DFT results

formula, symmetry, method, remark, formation energy [eV/atom]
Al5P4Sb, R3m, WC, doubtful: it includes the strain energy of another functional's geometry, -0.46
triclinic SbP3O4F4, "P1, no. 1", r²SCAN+D4, -, -2.01
orthorhombic SnVTa, "Imma, no. 74", HSE, -, 0.05
orthorhombic AlGa2InAs4, "Pmm2, no. 25", r²SCAN, -, -0.47
orthorhombic Bi2SrS4, "Cmcm, no. 63", HSE, -, -0.91
orthorhombic GaAg3Ba2, "Pmm2, no. 25", PET-OMat-S (machine-learned potential), -, -0.31
cubic Ni6Y2B, "Fm-3m, no. 225", r²SCAN+rVV10, -, -0.36
orthorhombic VMgO3, "Cmcm, no. 63", HSE, -, -2.79
hexagonal CaSrNI, "P63mc, no. 186", DFT-LDA, doubtful: it includes the strain energy of another functional's geometry, -1.48
Mg2ZnP2, P3m1, PET-MAD-S 1.6 (machine-learned potential), -, -0.64
tetragonal Mg2KRbP2, "P4mm, no. 99", MS2, doubtful: it includes the strain energy of another functional's geometry, -0.73
rhombohedral Pb5S3Se2, "R-3m, no. 166", optB88-vdW, -, -0.72
orthorhombic Y2SSe2, "Immm, no. 71", r²SCAN, -, -2.26
rhombohedral Pb2FeLiO6, "R3, no. 146", r²SCAN, -, -1.30
orthorhombic Cu2Ag2CaSrSi4, "C222, no. 21", RPA@r²SCAN, -, -0.25
orthorhombic In4NSbAs2, "Pmm2, no. 25", SevenNet-l3i5 (machine-learned potential), -, -0.02
monoclinic barium trisulfide (BaS3), "C2/m, no. 12", PBEsol+SOC, doubtful: it includes the strain energy of another functional's geometry, -1.01
trigonal Mg2CaPAs, "P3m1, no. 156", GGA-PBEsol, -, -0.96
hexagonal Ti2GeN, "P63/mmc, no. 194", r²SCAN+SOC, -, -1.30
tetragonal AlK2H5, "P4/mmm, no. 123", PBEsol+D3(BJ), -, -0.29
tetragonal Sn2HgMgP4, "I-4, no. 82", SCAN, doubtful: it includes the strain energy of another functional's geometry, -0.17
orthorhombic Pd2In4LiSr, "Immm, no. 71", SG4, -, -0.52
LaRuIn5, P4/mmm, r²SCAN, -, -0.43
monoclinic HZO (HfZrO4), "Pc, no. 7", r²SCAN, -, -3.76